DFT results

PBE+D3(BJ) predicts that W4S5Se3 in Cm, No. 8 (Cm ordering, 45% unlike pairs) has a ΔE relative to the Cm ordered structure (35% unlike pairs) of -4.512 meV/atom.